DFT results

According to r²SCAN, an Al atom (bonded to 5 O at 1.79 to 1.99 Å; 3.9 Å into the amorphous Al2O3 from the electrode's outer plane) in a stack of W(110)/a-Al2O3/W(110) (remark: one small model of the interface; the stack has a lower, rebuilt form) has a Bader charge of Al (ground state) of 2.59 e and a gain of electrons on the atom with a core hole (in the bands within about 1 eV of the Fermi level) of 0.01.

According to r²SCAN, Al on W's site at the stacking fault on (110) in WSi2 (I4/mmm) (with a shift of 1/4[1-11]) has a Bader charge of Al (on the site nearest the fault plane) of 2.28 e, a distance from Al to its nearest atom (on the site nearest the fault plane) of 2.567 Å, a Bader charge of Al (far from the fault) of 2.18 e, a distance from Al to its nearest atom (far from the fault) of 2.608 Å and a relaxation volume (far from the fault) of 2.7 Å³.

At the r²SCAN level, a vacancy of O next to a vacancy of O in alpha-Al2O3 (R-3c) (charge +2) (remark: the vacancy's electrons may be shared out unevenly) shows a Bader charge of Al (mean over 2 atoms 1.4 Å from the defect's centre) of 1.81 e, a Bader charge of O (mean over 2 atoms 2.3 Å from the defect's centre) of -1.71 e, a Bader charge of O (mean over 2 atoms 2.9 Å from the defect's centre) of -1.70 e, a Bader charge of Al (mean over 2 atoms 2.9 Å from the defect's centre) of 2.48 e, a Bader charge of Al (mean over 2 atoms 3.3 Å from the defect's centre) of 2.46 e and a Bader charge of O (mean over 2 atoms 3.3 Å from the defect's centre) of -1.68 e.

At the r²SCAN level, Al migration by the vacancy mechanism in Mo2N (I41/amd) (on Mo's site, paired with a vacancy of Mo) shows a Bader charge of Al (at the transition state) of 1.83 e, a magnetic moment of Al (at the transition state) of 0.01 μB, a relaxation volume (at the transition state) of -1.1 Å³ and a shortest Al-N distance (at the transition state) of 1.98 Å.

At the r2SCAN on r2SCAN+rVV10 geometries level, a surface Al atom (bonded to 3 N, and to F of the adsorbate; 0.1 Å above the adsorbate-free surface's top heavy atom) beside reacted CF2 (split into CF (on Al and N) and F (on Al)) on bare AlN(10-10) (coverage 1.08 per nm²) (remark: other products may be lower) shows a Bader charge of Al (ground state) of 2.44 e and a Bader charge of Al (with the core hole, counting its charge) of 2.77 e.

At the r²SCAN level, the point defect Al_i in cobalt disilicide (Fm-3m) shows a Bader charge of Al of 2.38 e, a magnetic moment of Al of 0.0 μB, a relaxation volume of 9.0 Å³, a shortest Al-Si distance of 2.47 Å and a shortest Al-Co distance of 2.58 Å.

At the r2SCAN on r2SCAN+rVV10 geometries level, a surface Al atom (bonded to 6 Ru and 4 Al, and to I and Hf of the adsorbate; 0.1 Å below the adsorbate-free surface's top heavy atom; one of 2 alike) beside intact adsorbed HfI4 on pristine RuAl (110) facet (surface coverage 1.00 nm⁻²) (remark: partly dissociated, with a bond stretched by over 18%) shows a Bader charge of Al (ground state) of 1.93 e and a Bader charge of Al (with the core hole, counting its charge) of 0.40 e.

According to r²SCAN, an extra Al atom in amorphous Al3O3N (charge +1, mean over cells) (remark: a learned potential made the glass; charge or spin leaves the guest in some cells) has a Bader charge of Al (at the transition state of migration) of 2.49 e, a net spin moment (at the transition state of migration) of 0 μB, a distance from Al to its nearest atom (at the transition state of migration) of 1.83 Å and a strain energy of the glass (at the transition state of migration) of 7.25 eV.

According to r2SCAN on r2SCAN+rVV10 geometries, a surface Al atom (bonded to 2 Al, and to 2 O and Cl of the adsorbate; 1.2 Å above the adsorbate-free surface's top heavy atom) beside reacted MoO2Cl2 (split into ClMo (on Al), 2 × O (on Al) and Cl (on Al)) on clean (111) surface of aluminum (surface coverage 0.91 nm⁻²) (remark: other products may be lower) has a Bader charge of Al (ground state) of 1.64 e and a Bader charge of Al (with the core hole, counting its charge) of 1.26 e.

At the r²SCAN level, Al_i in amorphous CaMgSi2O6 (total charge +3, sample mean over the set of cells) (remark: a learned potential made the glass) shows a Bader charge of Al (at the start of migration) of 2.59 e, a net spin moment (at the start of migration) of 0 μB, a distance from Al to its nearest atom (at the start of migration) of 1.77 Å and a strain energy of the glass (at the start of migration) of 7.80 eV.

According to r²SCAN, Al diffusing interstitially in iridium(IV) oxide (P42/mnm) has a Bader charge of Al (at the transition state) of 2.57 e, a magnetic moment of Al (at the transition state) of 0.0 μB, a relaxation volume (at the transition state) of 11.3 Å³ and a shortest Al-O distance (at the transition state) of 1.77 Å.

At the r²SCAN level, the Al_Ga–V_Ga complex in alpha-gallium mononitride (charge -3, atom: Al with 4 N at 1.79 to 1.93 Å, part of the defect) shows a Bader charge of Al (ground state) of 2.41 e.

According to rev-vdW-DF2, single Al adatom on a free-standing pristine 1H-NbS2 monolayer (at its adsorption site) has a Bader charge of Al of 1.54 e, a Hirshfeld moment of Al of 0.55 μB, a net spin moment of 1.01 μB, a shortest Al-S distance of 2.33 Å and a shortest Al-Nb distance of 2.96 Å.

According to r2SCAN on r2SCAN+rVV10 geometries, a surface Al atom (bonded to 8 Ni and 6 Al, and to N of the adsorbate; 2.0 Å below the adsorbate-free surface's top heavy atom) beside adsorbed atomic N on pristine NiAl (110) facet (surface coverage 1.08 nm⁻²) (remark: a bond of the surface opens) has a Bader charge of Al (ground state) of 1.90 e and a Bader charge of Al (with the core hole, counting its charge) of 0.23 e.

At the r²SCAN level, the Al_Ga–O_i complex in indium gallium zinc oxide (P2/m) (Ga and Zn ordered in rows, charge 0, on the O site with 1 Ga at 1.94 Å and 3 In at 2.21 to 2.23 Å, atom: Al with 5 O at 1.83 to 1.90 Å, part of the defect) shows a Bader charge of Al (ground state) of 2.50 e.

According to r2SCAN on r2SCAN+rVV10 geometries, an Al atom (bonded to 3 C, and to O of the surface) of intact adsorbed AlMe3 on OH/H-terminated Si(100)-(2×1) (one of each per dimer, all OH on the same side of the dimer row) (surface coverage 0.85 nm⁻²) (remark: at best metastable, as a reacted form is lower) has a Bader charge of Al (ground state) of 2.32 e, a Bader charge of Al (with the core hole, counting its charge) of 2.42 e and an adsorbate's gain of Bader electrons with the core hole (which overstates the charge transfer) of 0.14.